Simulation summary

With LAK on r²SCAN geometries, we obtain for a Zn atom (bonded to 4 O at 1.95 to 2.07 Å) in InGaZnO4 (amorphous, quench rate = 3 K/ps) (no defects, quench #2) (remark: such values missed their lab check; a learned potential made the glass) a nuclear quadrupole coupling constant C_Q of ⁶⁷Zn of -20.0 MHz.